Calculated properties

- hexagonal Hf6CoBi2 [#189], (21-30) facet, ISPIN = 1: r²SCAN surface formation energy 1.46 J/m²